## monoclinic F5FeMn in C2/c
r²SCAN+U results
shear modulus of elasticity: 31.4 GPa
Young's modulus of elasticity: 83.6 GPa
lateral contraction ratio ν: 0.33
ρ: 3.71 g/cm^3
hydrostatic bulk modulus: 82.8 GPa
A^U: 4.0

## monoclinic Au2Ni3Zn4 in C2/m
r²SCAN results
mean atomic volume: 13.2 Å³/atom

## tetragonal AuBa2NNi in P4/mmm
r²SCAN results
remark: metallic, and in good metals electrons carry most of the heat
bulk modulus divided by modulus of rigidity: 2.13
vl: 3.65 km s⁻¹
transverse wave speed cT: 1.96 km s⁻¹
mean sound speed: 2.19 km s⁻¹
Debye temp.: 227 K
minimum phonon thermal conductivity: 0.51 W/(m·K)

## triclinic Cu5Na2O14Si4 in P-1
r²SCAN results
computed lowest direct bandgap: 1.64 eV

## rhombohedral C2MgO6Pb in R-3
r²SCAN results
C-site Vzz: 3.02 ×10²¹ V/m²
EFG asymmetry parameter η at the C site: 0.00
O-site Vzz: 12.0 ×10²¹ V/m²
EFG asymmetry parameter η at the O site: 0.94
magnitude of e²qQ/h at the O site: 7.45 MHz
frequency of the uppermost O NQR line: 1.99 MHz

## triclinic Cl8Cu3Np in P-1
r²SCAN+rVV10 results
net spin moment: 0.17 μB/atom

## monoclinic Ba2BiPd6Te in C2/m
r²SCAN+rVV10 results
magnitude of e²qQ/h at the Bi site: 167 MHz
frequency of the uppermost Bi NQR line: 27.8 MHz
Te-site Vzz: 17.1 ×10²¹ V/m²
EFG asymmetry parameter η at the Te site: 0.58

## trigonal Mn2PS6 in P-31m
r²SCAN+rVV10 results
average Bader charge of Mn: 1.29 e
average Bader charge of P: 1.06 e
average Bader charge of S: -0.61 e

## NbRhZn in Imm2
r²SCAN results
number of electrons in occupied 4d states per Nb atom: 4.5
occupied Nb 4d band center relative to the Fermi level: -2.58 eV
number of electrons in occupied 4d states per Rh atom: 8.4
occupied Rh 4d band center relative to the Fermi level: -2.99 eV
number of electrons in occupied 3d states per Zn atom: 9.9
occupied Zn 3d band center relative to the Fermi level: -7.67 eV

## tetragonal Pt2Sn in I4/mmm
r²SCAN results
reflectivity for light of wavelength 450 nm: 52 %
reflectivity for light of wavelength 550 nm: 55 %
reflectivity for light of wavelength 633 nm: 55 %
reflectivity for light of wavelength 650 nm: 54 %

## monoclinic C15H13F in Cc
r²SCAN+SOC results
spin-orbit-induced spin splitting in the valence band: 0.00 meV
spin-splitting energy ΔE (CB): 0.00 meV

## RuIr3Ga4 in I4/mmm
r²SCAN results
bare conduction-electron plasma energy Ep: 5.77 eV
lowest principal unscreened plasma frequency: 5.71 eV
energy of the lowest plasmon mode: 19.81 eV
absorptance averaged over the solar spectrum in the opaque limit: 47 %
visible light transmittance of a 10 nm film: 31 %
hyperbolic bandwidth: 0.00 eV

## Pd(BF4)F in P4/n
r²SCAN results
linear pressure coefficient of Eg: -20.3 meV/GPa
computed bandgap volume deformation potential αV: 0.73 eV
computed logarithmic volume derivative of the minimum direct bandgap: 0.70 eV
volume scaling exponent of the magnetic moment: 0.02
hydrostatic bulk modulus: 36.0 GPa

## TlPuTiCl6 in C2/c
r²SCAN+U+rVV10 results
m*_DOS (electrons): 14 m_e
effective DOS Nc (T = 300 K): 1.4e+21 cm^-3
spacing of the two lowest conduction bands in the spin channel of the CBM: 0.00 eV
opposite-spin CB edge relative to the overall CB minimum: 1.68 eV
valence-band hole effective mass: 24 m_e
density of states effective mass of holes: 12 m_e

## La2MgZn4Si3 in P-4m2
r²SCAN results
ρ × λ (worst axis): 46.9 ×10⁻¹⁶ Ω m²

## AlCu2Mn Heusler alloy in Fm-3m
r²SCAN results
average Bader charge of Cu: -1.00 e
average Bader charge of Mn: 0.56 e
average Bader charge of Al: 1.43 e

## cubic AuMgPtY in F-43m
r²SCAN results
bare conduction-electron plasma energy Ep: 6.96 eV
energy of the lowest plasmon mode: 12.11 eV
localized surface plasmon resonance quality factor −ε1/ε2 at 633 nm: 1.9
absorptance averaged over the solar spectrum in the opaque limit: 25 %
visible light transmittance of a 10 nm film: 52 %
mean imaginary dielectric constant ε₂ due to interband transitions at wavelengths of 800 to 2500 nm: 24

## YSc2GaO in P4/mmm
r²SCAN results
ρ × λ (worst axis): 13.4 ×10⁻¹⁶ Ω m²

## C14H8Br2 in P21
r²SCAN+rVV10 results
shear modulus of elasticity: 5.5 GPa
Young's modulus of elasticity: 14.4 GPa
lateral contraction ratio ν: 0.31
ρ: 2.08 g/cm^3
hydrostatic bulk modulus: 12.2 GPa
A^U: 2.0

## monoclinic Cl4FeH in P21/m
HSE results
computed band-gap energy: 3.27 eV

## triclinic C8H8Cl2N4 in P-1
r²SCAN+rVV10 results
shortest C–H bond length: 1.08 Å
shortest C–N bond length: 1.31 Å
shortest C–Cl bond length: 1.72 Å

## tetragonal Ca2OSb2SrYb in I4mm
r²SCAN+rVV10 results
magnitude of e²qQ/h at the Ca site: 4.10 MHz
frequency of the uppermost Ca NQR line: 0.876 MHz
O-site Vzz: 1.95 ×10²¹ V/m²
EFG asymmetry parameter η at the O site: 0.00
magnitude of e²qQ/h at the O site: 1.21 MHz
frequency of the uppermost O NQR line: 0.362 MHz

## orthorhombic C9H20N2O4 in Cmc21
r²SCAN+rVV10 shifted to the HSE06 gap results
direct absorption onset at α = 1 μm⁻¹: 6.20 eV
computed blueshift of the absorption onset from the bandgap: 0.55 eV
direct absorption onset at α = 10 μm⁻¹: 7.01 eV
direct-transition absorption coefficient α(589 nm): 0.00 per μm
theoretical maximum power conversion efficiency of a 0.5 μm thick solar cell from direct absorption: 0.0 %

## trigonal Ag2Au4Ba3Mg2 in P-3m1
r²SCAN results
shear modulus of elasticity: 15.7 GPa
Young's modulus of elasticity: 42.1 GPa
lateral contraction ratio ν: 0.34
ρ: 7.68 g/cm^3
hydrostatic bulk modulus: 41.6 GPa
A^U: 0.21

## rhombohedral AlMgO4Sc in R3m
r²SCAN results
bulk modulus divided by modulus of rigidity: 2.23
vl: 9.02 km s⁻¹
transverse wave speed cT: 4.78 km s⁻¹
mean sound speed: 5.35 km s⁻¹
Debye temp.: 721 K
minimum phonon thermal conductivity: 2.1 W/(m·K)

## orthorhombic Au5Si3Sr2 in Ibam
r²SCAN results
number of electrons in occupied 5d states per Au atom: 9.7
occupied Au 5d band center relative to the Fermi level: -5.19 eV
number of electrons in occupied 3p states per Si atom: 3.3
occupied Si 3p band center relative to the Fermi level: -3.48 eV

## monoclinic Cu7Zn5 in Cm
r²SCAN results
ΔEf: -0.07 eV per atom

## hexagonal NiPPd in P-62m
r²SCAN results
C11: 252 GPa
C12: 168 GPa
C13: 156 GPa
C33: 230 GPa
C44: 14.5 GPa

## orthorhombic Mn4O12P3Rb in Pnnm
r²SCAN+U results
maximum spin moment within an atomic sphere: 4.23 μB
avg. spin splitting (VBM − 1 eV to VBM): 0.002 eV
mean spin splitting ⟨ΔEs⟩ of the empty bands (lowest 1 eV): 0.008 eV
min E(other magnetic orders) − min E(altermagnetic orders): 0.0 meV per magnetic atom

## monoclinic O8P2RuSr in C2/m
r²SCAN results
m*_DOS (electrons): 15 m_e
effective DOS Nc (T = 300 K): 1.5e+21 cm^-3
spacing of the two lowest conduction bands in the spin channel of the CBM: 0.02 eV
valence-band hole effective mass: 8.4 m_e
density of states effective mass of holes: 8.1 m_e
Nv at 300 K: 5.8e+20 cm^-3

## monoclinic MnS4Sn in P2/m
HSE results
computed band-gap energy: 0.95 eV

## Rb5GeP3 in Pnma
r²SCAN+rVV10 results
b-axis hole mass mh,b: 2.2 m_e
hole mass parallel to the c-axis: 2.8 m_e
a-axis hole effective mass: 9.0 m_e